DFT results

* CaPt3P (P4mm): DFT-r2SCAN density of states within about 0.2 eV of the Fermi level 0.470 states/eV per atom, Drude plasma energy (mean over directions) 4.967 eV, Drude plasma energy (in the basal plane) 4.262 eV, Drude plasma energy (along c) 6.139 eV, resistivity times mean free path, ρλ (mean over directions) 12.63 10⁻¹⁶ Ω m², resistivity times mean free path, ρλ (in the basal plane) 16.17 10⁻¹⁶ Ω m²
* A15 trivanadium silicide (Pm3̄n): DFT (LDA) density of states within about 0.2 eV of the Fermi level 1.548 states/eV per atom